First-principles data

compound  case  method  result
antipolar Pbca-ZrO2 with 6.25% of the host cations replaced by antimony and 1.56% of the oxygen sites left vacant to compensate  σ = 0, single SQS configuration, Zr30Sb2O63  r2SCAN+rVV10  effective coordination number of Sb 5.2; mean Sb bond length 2.191 angstrom; effective coordination number of Zr 6.8; mean Zr bond length 2.148 angstrom; effective coordination number of O 3.4; mean O bond length 2.148 angstrom
antipolar orthorhombic (Pbca) Hf0.5Zr0.5O2 with Sb on 6.25% of the cation sites and compensating vacancies on 1.56% of the O sites  stress-free, one quasi-random Hf15Zr15Sb2O63 cell  r2SCAN+rVV10  effective coordination number of Sb 5.3; mean Sb bond length 2.197 angstrom; effective coordination number of Hf 6.8; mean Hf bond length 2.134 angstrom; effective coordination number of Zr 6.7; mean Zr bond length 2.147 angstrom